Computed values

Formula, Space group, Functional, Magnetic moment [μB per atom]
YCo2Ge2, I4/mmm, r2SCAN, 0.0
Eu2PdAuIn4, Amm2, r2SCAN, 1.8
potassium protactinium uranium sulfide (K2PaUS6), "P4/mmm, No. 123", r2SCAN+rVV10, 0.0
CaCuF4, Pnc2, r2SCAN+U, 0.2